HSE06+SOC predicts that Rb2P3 [Fmmm] has an electrical conductivity per relaxation time σ/τ of the undoped material at 600 K of 8.6e-06 ×10¹⁸ per Ω m s and an electrical conductivity per relaxation time σ/τ of the undoped material at 900 K of 0.0013 ×10¹⁸ per Ω m s.
HSE06+SOC gives rhombohedral CaIn2P2 [R-3m, No. 166] a σ_cc/τ at zero doping and T = 600 K of 0.00019 ×10¹⁸ per Ω m s and a σ_cc/τ at zero doping and T = 900 K of 0.013 ×10¹⁸ per Ω m s.
HSE06+SOC predicts that trigonal WMo2Se6 [P3m1, No. 156] has an electrical conductivity per relaxation time σ/τ of the undoped material at 600 K of 2.6e-05 ×10¹⁸ per Ω m s.
r2SCAN+SOC predicts that Ag4CdGe2S7 [Cc] (remark: The undoped crystal's own electrons and holes change the coefficient by 10 μV/K or more up to 10¹⁸ per cm³ at 900 K, and the second set's often at heavier doping and lower temperature too. Those values hang on the gap, and on giving electrons and holes the same relaxation time. r2SCAN usually makes a gap too narrow. HSE06 gives these bands a gap of 1.85 eV) has a ratio of electrical conductivity to relaxation time along the highest-conductivity axis at 600 K without doping of 0.00013 ×10¹⁸ per Ω m s, a relaxation-time-normalized conductivity at 600 K (undoped, second-highest principal value) of 0.00011 ×10¹⁸ per Ω m s and an intrinsic conductivity per relaxation time σ/τ at 600 K along the least conductive axis of 0.00011 ×10¹⁸ per Ω m s.
r2SCAN+SOC predicts that monoclinic TlSbP2S6 [P2_1, No. 4] has a ratio of electrical conductivity to relaxation time along the highest-conductivity axis at 900 K without doping of 2e-05 ×10¹⁸ per Ω m s, a relaxation-time-normalized conductivity at 900 K (undoped, second-highest principal value) of 2e-05 ×10¹⁸ per Ω m s and an intrinsic conductivity per relaxation time σ/τ at 900 K along the least conductive axis of 1.7e-05 ×10¹⁸ per Ω m s.
HSE06+SOC predicts that orthorhombic SrLaAgTe2S [Cmcm, No. 63] has an electrical conductivity per relaxation time σ/τ of the undoped material at 600 K of 6.6e-06 ×10¹⁸ per Ω m s.
HSE06+SOC gives monoclinic Sb2SeS2 [C2/m, No. 12] an electrical conductivity per relaxation time σ/τ of the undoped material at 600 K of 1.5e-05 ×10¹⁸ per Ω m s.
r2SCAN+SOC gives tetragonal Pb9TiO11 [P4, No. 75] an electrical conductivity per relaxation time σ/τ of the undoped material at 900 K of 5.9e-05 ×10¹⁸ per Ω m s.
HSE06+SOC gives PbS [Pnma] an intrinsic a-axis conductivity normalised by the relaxation time τ at 600 K of 1.4e-05 ×10¹⁸ per Ω m s.
r2SCAN+SOC gives Mo2Te3Se [P3m1] (remark: The undoped crystal's own electrons and holes change the coefficient by 10 μV/K or more up to 10¹⁸ per cm³ at 600 K and up to 10¹⁹ at 900 K, and the second set's often at heavier doping and lower temperature too. Those values, of which some even have their sign reversed, hang on the gap, and on giving electrons and holes the same relaxation time. r2SCAN usually makes a gap too narrow. HSE06 gives these bands a gap of 0.95 eV) a σ_cc/τ at zero doping and T = 300 K of 4.4e-07 ×10¹⁸ per Ω m s and a σ_cc/τ at zero doping and T = 900 K of 0.054 ×10¹⁸ per Ω m s.
HSE06+SOC predicts that tetragonal BaAl2Te4 [P4/nbm, No. 125] has an intrinsic a-axis conductivity normalised by the relaxation time τ at 900 K of 1.6e-05 ×10¹⁸ per Ω m s and a σ_cc/τ at zero doping and T = 900 K of 2.1e-05 ×10¹⁸ per Ω m s.
HSE06+SOC predicts that rhombohedral MgAl2Se4 [R-3m, No. 166] has an intrinsic a-axis conductivity normalised by the relaxation time τ at 900 K of 3.7e-05 ×10¹⁸ per Ω m s and a σ_cc/τ at zero doping and T = 900 K of 1.3e-05 ×10¹⁸ per Ω m s.